{"compound": "[V(OH)3(H2O)3] in aqueous solution", "system": "spin-1 octahedral complex", "method": "B3LYP-D4/C-PCM with 12 explicit outer waters", "mean V–O(hydroxido) bond length [Å]": 1.942, "mean V–O(H2O) bond length [Å]": 2.158, "mean number of hydrogen bonds accepted from the solute by outer-shell water molecules": 6.5, "average number of solute–outer water hydrogen bonds with the solute as acceptor": 5.5}